CrMnOF$_2$ (P1, #1); r2SCAN+U; computed least direct gap: 2.13 eV